First-principles data

compound	symmetry	case	method	remark	result	measured
tetragonal tungstic oxide	P4/ncc	-1.5% [110] uniaxial strain	AM05	-	energy relative to the unstrained cell 2.104 meV/atom; uniaxial stress, positive in tension -3.537 GPa	-
monoclinic MgS<sub>4</sub>W	P2/c	-	r²SCAN	-	energy of formation -0.78 eV per atom	-
hexagonal Hf<sub>2</sub>NZn	P6<sub>3</sub>/mmc	-	PBEsol	without LO-TO splitting	top optical phonon 556 cm⁻¹	-
tetragonal CoGaMn<sub>2</sub>	P4mm	in the unit cell of Mn<sub>2</sub>CoAl	r²SCAN	-	lowest optical phonon at the zone centre (negative if imaginary) 179.5 cm⁻¹	-
tetragonal MoSb<sub>2</sub>Ti<sub>5</sub>	P-4m2	-	PET-OMat-S (machine-learned potential)	without LO-TO splitting	top optical phonon 308 cm⁻¹	-
tetragonal In<sub>2</sub>Pd	I4/mcm	-	r²SCAN	-	energy of formation -0.44 eV per atom	-
ZnAlPSe	R3m	-	B1WC	-	volume 21.1 Å³ per atom	-
InAlP2	R3m	+3% biaxial strain in the (11-20) plane	r²SCAN	-	energy relative to the unstrained cell 20.12 meV/atom; mean in-plane stress, positive in tension 4.524 GPa	-
orthorhombic B<sub>2</sub>MoSc	Amm2	-	r²SCAN	-	resistivity at 300 K 16.0 μΩ cm	-
hexagonal Cu<sub>3</sub>Sn	P6<sub>3</sub>/mmc	-	PBEsol	-	lowest optical phonon at the zone centre (negative if imaginary) 85.06 cm⁻¹	-
monoclinic Ca<sub>2</sub>Cs<sub>4</sub>STe<sub>3</sub>	Cm	-	r²SCAN	-	volume 47.4 Å³ per atom	-
cubic CCdY<sub>3</sub>	Pm-3m	in the unit cell of MgY<sub>3</sub>C	PBEsol	-	Drude plasma energy (mean over directions) 2.166 eV; resistivity times mean free path, ρλ (mean over directions) 14.34 10⁻¹⁶ Ω m²	-
AgYScAl	F-43m	on the lattice of MgYScAl	r²SCAN	-	mean distance to the nearest neighbour 3.096 Å; mean distance from the Ag site to its 8 nearest neighbours 3.096 Å	-
Rb2K2BeAs2	R-3m	-	PBEsol	-	elastic Debye temperature 156.7 K	-
trigonal CdMgSSe	P3m1	at p = 2 GPa	r²SCAN	-	static permittivity 7.5	-
rock salt strontia	-	at p = 4 GPa	GW (G0W0@LDA)	-	calculated band gap 5.35 eV	SrO (Fm-3m) at ambient pressure: band gap = 5.7 eV